Simulation summary

| crystal | symmetry | case | theory | remark | result |
|---|---|---|---|---|---|
| 4H-SiC | P6_3mc, hexagonal | interstitial Pt atom, 4H polytype, neutral, 1e20 defects/cm³, averaged over directions | PBEsol (partly with r2SCAN force constants) + T-matrix and Boltzmann transport | the same calculation in r2SCAN missed its lab check; from a small supercell, whose images affect the defect strongly | phonon thermal conductivity k_ph at 300 K for a Casimir length of 20 nm 21.3 W/mK; phonon thermal conductivity k_ph at 300 K for a Casimir length of 100 nm 38.8 W/mK; phonon thermal conductivity k_ph at 300 K for a Casimir length of 1000 nm 53.5 W/mK |
| zincblende GaP | - | interstitial Al atom, charge +1, no free-carrier scattering, 1e20 defects/cm³ | PBEsol (partly with r2SCAN force constants) + T-matrix and Boltzmann transport | the same calculation in r2SCAN missed its lab check on dopants that give free carriers; the defect's scattering is probably a little low; may not be converged in the phonon mesh | κ_lat at 300 K with defect-induced IFC changes alone (defect mass set to zero) 32.8 W/mK |
| alpha-GaN | - | Pb-on-Ga substitution, charge -1, no free-carrier scattering, 1e20 defects/cm³, averaged over directions | r2SCAN + T-matrix and Boltzmann transport | this method missed its lab check on dopants that give free carriers; the defect's scattering is probably a little low | phonon thermal conductivity k_ph at 300 K for a Casimir length of 20 nm 15.2 W/mK; phonon thermal conductivity k_ph at 300 K for a Casimir length of 100 nm 30.5 W/mK; phonon thermal conductivity k_ph at 300 K for a Casimir length of 1000 nm 47.1 W/mK |
| zinc-blende AlP | F-43m | Cr on Al's site, charge +1, 2 unpaired electrons, no free-carrier scattering | PBEsol (partly with r2SCAN force constants) + T-matrix and Boltzmann transport | the same calculation in r2SCAN missed its lab check on dopants that give free carriers; the defect's scattering is probably a little low; leaves out scattering by the defect's spin or reorientation | lattice heat conductivity for 1 × 10¹⁷ defects per cubic centimetre at 300 K 82.6 W/mK; lattice component of the thermal conductivity at 300 K with 1 × 10¹⁸ defects per cm³ 82.1 W/mK; κ_L at 300 K with 1 × 10¹⁹ defects/cm³ 78.0 W/mK; κ_latt(300 K) at a defect concentration of 1×10²⁰ cm⁻³ 56.5 W/mK; κ_lat(300 K) at a defect concentration of 1×10²¹ cm⁻³ 25.0 W/mK |
| cubic BAs | F-43m, cubic | interstitial Fe atom, charge +1, 3 unpaired electrons, no free-carrier scattering | HSE06 (partly with r2SCAN force constants) + T-matrix and Boltzmann transport | the same calculation in r2SCAN missed its lab check on dopants that give free carriers; leaves out scattering by the defect's spin or reorientation; rough, as its electronic state depends on the k-points | lattice heat conductivity for 1 × 10¹⁷ defects per cubic centimetre at 300 K 1570 W/mK; lattice component of the thermal conductivity at 300 K with 1 × 10¹⁸ defects per cm³ 1230 W/mK; κ_L at 300 K with 1 × 10¹⁹ defects/cm³ 477 W/mK; κ_latt(300 K) at a defect concentration of 1×10²⁰ cm⁻³ 138 W/mK; κ_lat(300 K) at a defect concentration of 1×10²¹ cm⁻³ 55.2 W/mK |
| ZnTe | F-43m | As on Zn's site, charge +1, no free-carrier scattering, 1e20 defects/cm³ | r2SCAN + T-matrix and Boltzmann transport | this method missed its lab check on dopants that give free carriers; the defect's scattering is probably a little low | phonon thermal conductivity k_ph at 300 K for a Casimir length of 20 nm 2.39 W/mK; phonon thermal conductivity k_ph at 300 K for a Casimir length of 100 nm 4.36 W/mK; phonon thermal conductivity k_ph at 300 K for a Casimir length of 1000 nm 6.90 W/mK |
| cubic GaAs | - | Ni-on-Ga substitution, neutral, 3 unpaired electrons, 1e20 defects/cm³ | PBEsol (partly with r2SCAN force constants) + T-matrix and Boltzmann transport | the same calculation in r2SCAN missed its lab check; leaves out scattering by the defect's spin or reorientation; from a small supercell, whose images affect the defect strongly; sensitive to a small gap between the defect's levels | phonon thermal conductivity k_ph at 300 K for a Casimir length of 20 nm 5.47 W/mK; phonon thermal conductivity k_ph at 300 K for a Casimir length of 100 nm 11.3 W/mK; phonon thermal conductivity k_ph at 300 K for a Casimir length of 1000 nm 20.5 W/mK |
| α-Al2O3 | - | H-on-O substitution, charge -2, 1 unpaired electron, H relaxed off the site, like an interstitial beside a vacancy, no free-carrier scattering, 1e20 defects/cm³, averaged over directions | r2SCAN + T-matrix and Boltzmann transport | this method missed its lab check on dopants that give free carriers; leaves out scattering by the defect's spin or reorientation | κ_lat at 300 K with the defects modeled as pure mass disorder 39.1 W/mK |